{"compound": "IrSi", "space_group": "No. 62", "system": "bound Br–vacancy pair, with the vacancy on the Si site,, Br coordination: 6 Ir + 4 Si", "method": "r2SCAN meta-GGA", "QTAIM atomic charge q(Br) [e]": -0.17, "V_Bader(Br) [Å^3]": 16.6}
{"compound": "one additional Br atom incorporated in an amorphous Ru₅₀Ta₅₀ matrix", "system": "in one cell, at the most stable site, with nearby atoms Ru 2.43, Ru 2.56, Ta 2.57, Ru 2.58, Ta 2.72, Ta 2.73 Å away", "method": "r2SCAN meta-GGA", "remark": "a learned potential made the glass", "atoms-in-molecules (AIM) net charge on the Br atom [e]": -0.61, "approximate partial volume of Br [Å^3]": 19.8, "maximum host-atom displacement (Ru atom) [Å]": 1.42}